First-principles data

Compound	Space group	Case	Theory	Remark	Density of states within about 0.2 eV of the Fermi level [states/eV per atom]
Ba₂PtPdGa₆ intermetallic	R3̄m	-	DFT-r2SCAN	-	0.233
SrAu₆Si (strontium gold silicide)	R3̄m	(101̄0) surface, 5.8 Å film	DFT-HSE06	doubtful	0.301